DFT results

Co$_{3}$Fe$_{4}$Pt in Cmmm; DFT-PBE; near-Fermi-level density of states (DOS, window half-width ≈ 0.2 eV): 0.990 states/eV per atom; spin polarisation near the Fermi level: -69.63 %; highest spin magnetic moment among all atomic sites: 2.815 Bohr magnetons
GeSiTi$_{2}$ in Pmmm, +1.6% axial strain in the [100] direction; DFT-r2SCAN; near-Fermi-level density of states (DOS, window half-width ≈ 0.2 eV): 0.513 states/eV per atom
MoSSeTi in P3m1, +1.5% axial strain in the [11$\bar{2}$0] direction; DFT-PBE; near-Fermi-level density of states (DOS, window half-width ≈ 0.2 eV): 0.713 states/eV per atom; ⟨v$_{F}$⟩: 3.716 10⁵ m/s
Au$_{2}$P$_{2}$Si in Cmcm, pressurized to 4.5 GPa; DFT-PBEsol; near-Fermi-level density of states (DOS, window half-width ≈ 0.2 eV): 0.323 states/eV per atom